DFT results

Al3Ru2 (I4/mmm, No. 139), substitutional Sb on the Al site (Sb_Al), lowest-energy inequivalent site | PBEsol on r2SCAN geometries (remark: not checked against measurements) | solution energy (against bulk Sb and bulk Al): 1.04 eV
wurtzite GaN (P63mc, No. 186), Pt interstitial defect (Pt_i), charge +1, spin 1/2, about C1 symmetry, nucleus: Pt with 3 N at 1.95 to 2.45 Å and 5 Ga at 2.23 to 2.67 Å, part of the defect and with the most spin | DD-PBE0 on HSE06 geometries (remark: transition-metal guests' couplings missed their lab check; the orbital term is left out, and may be large) | axial ¹⁹⁵Pt hyperfine coupling b (A∥ = a + 2b): -175 MHz
Hf2Si2O5N2 glass, reaction Si-N + HCl → Si-Cl + H-N of one molecule with one Si-N bond, at one 1.78 Å bond picked for a low product and as typical, with the attacked Si bonded to 3 O and 1 N, and the leaving N to 3 Si at angles of 116° and 120° to the bond | PBE0-D3(BJ) on r2SCAN+rVV10 geometries (remark: a learned potential made the glass) | calculated gap of the cell at Γ (before the molecule comes): 4.96 eV
hydroxylated wurtzite ZnO(0001), with 5.6 bridging OH per nm², C atom (in C2H6InO; bonded to 3 H and C) of the adsorbed product of the step O-InEt2* + H2O → O-InEt(OH)* + C2H6 (earlier: InEt3 binds at O-H and loses Et as C2H6), coverage 0.92 per nm² | HSE06 ΔSCF on r2SCAN+rVV10 geometries (remark: not checked against measurements; the slab has an unscreened polarization field; the product may have lower forms) | core-level C 1s binding-energy shift (relative to C bonded to 3 H and C in gaseous InEt3): -1.47 eV
the reaction HCHO* → HCO* + H* on Ir(111) precovered with 7.8 Cl per nm², 1.03 nm² cell | optB88-vdW//rev-vdW-DF2 (remark: not checked against measurements; the layer rearranges into a higher form than its reference, and a lower one may exist; an adsorbed state may be short-lived; the search may have missed a lower arrangement of the layer) | reaction energy (each species adsorbed separately): -0.27 eV
α-quartz SiO2(0001) (9.7 geminal silanols nm⁻²), band of the antisymmetric Si-O stretch of OH bonded to Si (mixed with the bend of OH bonded to Si; 2 modes per cell) at the reacting site before the step O-H* + HfCl4 → O-HfCl3* + HCl, cell area 1.4 nm² | GGA-PBEsol (remark: such values missed their lab check in r2SCAN+rVV10) | harmonic wavenumber (intensity-weighted mean): 948 cm-1
hydroxylated (111) surface of bixbyite-type In2O3 with a bridging OH coverage of 3.4 nm⁻², C atom (in C2F3O2; bonded to 3 F and C) of the adsorbed product of the step OH* + CF3COOH → O2CCF3* + H2O, adsorbed at an areal density of 0.56/nm² | PBEsol ΔSCF on r2SCAN+rVV10 geometries (remark: not checked against measurements; the product may have lower forms) | core-level C 1s binding-energy shift (relative to C bonded to 3 F and C in gaseous CF3COOH): -2.22 eV
initially clean buckled-dimer Si(100)-p(2×2) with 10.2 Cl atoms added per nm², one impact of a neutral 15 eV Ar atom, θi = 0°, aim point 0.1 Å off the centre of the largest gap between the top atoms, impact parameters 0.29 Å to Cl (1.1 Å below the top) and 0.60 Å to Si (3.0 Å below the top), T = 0 K | RPBE on r2SCAN geometries (remark: not checked against measurements; one trajectory, not a mean) | lasting energy change (of the relaxed slab and whatever left it, at rest, over the untouched slab and the free projectile): 2.70 eV
rutile TiO2 with 1 Ti replaced by Sc and 1 by Sb in a supercell of 16 formula units, most stable configuration found, relaxed to zero stress, Fmm2, undistorted rutile axes a ≤ b, single-domain at 0 K, fixed strain | GGA-PBEsol (remark: the same calculation in r2SCAN+rVV10 missed its lab check; functionals disagree on whether it's polar; the cell is polar, so this may be a frozen ferroelectric's response; undoped rutile TiO2 comes out much too soft) | permittivity between fields of ±1 MV/cm (along b): 253 | polarization induced by 1 MV/cm (along b): 22.35 μC/cm² | energy density stored at 1 MV/cm (along b): 6.38 J/cm³
reaction Sc(Me-amd)Cp2* → ScCp2* + Me-amd* on Sc/Si-terminated ScSi(010) (axes c < a < b), Me-amd: N,N'-dimethylacetamidinate | harmonic transition-state theory on rev-vdW-DF2 (remark: this method missed its lab check on barriers; an adsorbate's ring lies on the surface, and has nearly left its metal) | log10 of the forward rate constant in s⁻¹ (200 °C): 4.5 | log10 of the forward rate constant in s⁻¹ (300 °C): 6.2 | log10 of the forward rate constant in s⁻¹ (400 °C): 7.3
t-HfO2, substitutional Ir on the Hf site (Ir_Hf) | r2SCAN meta-GGA (remark: this charge state isn't settled) | distance from the Ir atom to its nearest neighbour, O (charge +1): 1.89 Å | displacement of the Ir atom from the lattice site (charge +1): 0.37 Å | distance from the Ir atom to its nearest neighbour, O (charge 0): 1.97 Å | displacement of the Ir atom from the lattice site (charge 0): 0.34 Å | distance from the Ir atom to its nearest neighbour, O (charge -1): 2.05 Å | displacement of the Ir atom from the lattice site (charge -1): 0.40 Å
an extra Li atom in amorphous TiSi, relaxed from the largest voids, mean over sites | r2SCAN meta-GGA (remark: not checked against measurements; a learned potential made the glass) | solution energy (against bulk Li): 0.49 eV